Formula, Symmetry, Case, Theory, Theoretical bandgap energy [eV]
YTeF, P63/mmc, +3.6% uniaxial strain along [11-20], HSE06, 1.13